First-principles data

At the RPBE//r²SCAN+rVV10 level, the reaction Si2H6(g) → Si2H5* + H* (dissociative adsorption) at the two atoms of one dimer (bare Si and bare Si) on H-terminated Si(001)-(2×1) except at the reaction site (2.36 nm² surface cell) (remark: r2SCAN+rVV10 missed its lab check on barriers) shows an activation barrier (from the adsorbed state) of 0.17 eV, a transition-state energy (relative to the separated reactants) of 0.31 eV, a reverse barrier of 1.99 eV and an overall barrier (largest rise from any state to a later one) of 0.31 eV.